Simulation summary

## normal Si-O bond close to the Si(001)/Si4O5N2 interface, 1.4 Å into the amorphous Si4O5N2 from interface 1, total charge 0, reaction: among the atoms of Si-O + H2, a step that breaks H-H and forms Si-H and O-H
r2SCAN+rVV10 results
remark: one path at one site in one model; the products have a lower arrangement; not checked against measurements
energy of the final state relative to the neutral site alone and H2 in the gas: 1.50 eV